Q: What does rev-vdW-DF2 give for CH3CH2O on Ru(0001) with 2.9 TMM nm⁻² preadsorbed (1.02 nm² cell, tmm: trimethylenemethane)?
A: The d_min(O–Ru), adsorbate O to surface Ru is 2.15 Å, the maximum C–H bond distance in the adsorbate is 1.11 Å, the d_C–C of the adsorbed species is 1.52 Å and the C–O bond length in the adsorbate is 1.43 Å.